Computed values

r²SCAN predicts that Hf2O6W in Cmmm has a volume of 12.2 Å³/atom.
r2SCAN+rVV10 gives AuNa3Se2 in R-3c a volume of 25.2 Å³/atom.